compound & space group & system & functional & remark & result & lab value \\
\hline
LiTiHf & P4/nmm & - & vdW-DF-cx & - & computed VBM–CBM gap 0.0 eV & - \\
AgAuPdSr & I-4m2 & - & PET-MAD-S 1.6 (machine-learned potential) & - & ΔHf -0.4 eV per atom & - \\
Ga2Cu2STe3 & C2 & +1.8% shear strain between [100] and [010] & PET-OMat-S+D3(BJ) (machine-learned potential) & - & strain-induced change in total energy 0.893 meV atom⁻¹; shear stress σs 0.656 GPa & - \\
PbVO2 & R-3m & +2% uniaxial strain along [1-100] & hybrid DFT (HSE06) & - & net magnetic moment μ 0.5 μ_B/atom & - \\
HfY3Mg2 & P4/mmm & - & DFT (r2SCAN) & - & ΔHf 0.0 eV per atom & - \\
Cs2CaMgAs2 & P-4m2 & - & HISS & - & computed VBM–CBM gap 2.1 eV & - \\
YRbTe2 & R3m & on the lattice of CsYTe2 & B1WC & - & computed minimum direct energy gap 2.624 eV & - \\
Mg6ZnSi & Pm-3 & - & DFT (PBEsol) & without LO-TO splitting & highest-frequency Γ mode without LO–TO splitting 398 cm⁻¹ & - \\
Al2In2P3Sb & R3m & - & DFT-LDA & - & computed VBM–CBM gap 0.4 eV & - \\
monoclinic Ga2O3 & - & - & hybrid DFT (HSE06) & - & computed VBM–CBM gap 4.2 eV & band gap = 4.8 eV (approximate) \\
NbTa2Si2 & P4/mbm & - & DFT (PBEsol) & - & average volume per atom 16 Å^3/atom & - \\
Ga2In5P5As2 & R3m & - & PET-OMat-S (machine-learned potential) & - & average volume per atom 26 Å^3/atom & - \\
Sr2Au2PAs & P-6m2 & - & DFT (PBEsol) & without LO-TO splitting & highest-frequency Γ mode without LO–TO splitting 198 cm⁻¹ & - \\
YAlIn2N4 & P-42m & - & DFT (PBEsol) & - & compression modulus 142 GPa & - \\
ScCaSe2 & P4/mmm & - & PET-OMAD-S (machine-learned potential) & - & average volume per atom 22 Å^3/atom & - \\
ZnBe3S2Se2 & R3m & - & LAK & doubtful: it includes the strain energy of another functional's geometry & ΔHf -1.0 eV per atom & - \\